Calculated properties

## Hf3Zn2 (P4/mmm)
DFT (r2SCAN) results
reflectance (450 nm): 55 %
reflectance (550 nm): 54 %
reflectance (633 nm): 54 %
reflectance (650 nm): 54 %

## RbK2MgBr5 (Immm, orthorhombic)
r2SCAN+rVV10 results
hole mass (along b): 0.59 m_e
hole mass (along c): 25 m_e

## NdZnSn (P63/mmc, hexagonal)
DFT (r2SCAN) results
permittivity at 633 nm (ε1): 1.8
permittivity at 633 nm (ε2): 20

## C7H5CdN3S2 (P21/c, monoclinic)
r2SCAN+rVV10 shifted to the HSE06 gap results
refractive index at long wavelengths: 1.86
electronic permittivity: 3.45
refractive index at 589 nm: 1.91
birefringence at long wavelengths: 0.389
birefringence at 589 nm: 0.428
Abbe number: 25

## ordered Ga0.5Al0.5Se0.5S0.5 (P3m1, trigonal)
r2SCAN+rVV10 results
electron mass (in the ab plane): 0.56 m_e
electron mass (along c): 0.57 m_e

## IrAuSb4 (P21/c)
DFT (r2SCAN) results
states at Fermi level with spin-orbit coupling: 0.15 per eV per atom

## TiO(SO4) (Pnma)
DFT (r2SCAN) results
mean Bader charge (Ti): 2.42 e
mean Bader charge (S): 4.18 e
mean Bader charge (O): -1.32 e

## Ca3MgAu6Ge4 (Imm2, orthorhombic)
DFT (r2SCAN) results
calculated band gap: 0.00 eV